r2SCAN+rVV10 run on RbCoO6I (space group P312), neutral H interstitial, 27-atom cell finished: DOS within ~0.4 eV of EF = 0.210 states/eV per atom, degree of spin polarisation around EF = -38.10 %, total magnetization of the cell = 1.991 μ_B, highest spin magnetic moment among all atomic sites = 0.764 μ_B